Computed values

PBEsol ΔSCF on r²SCAN geometries gives a Sn-on-Zn substitution (SnZn) in zinc blende ZnS (charge 0, atom: S with 3 Zn at 2.30 to 2.32 Å and 1 Sn at 2.69 Å, 2.7 Å from the defect) (remark: such values missed their lab check, which had only other elements) a S 2p core-level binding energy shift from the defect-free crystal of -0.55 eV.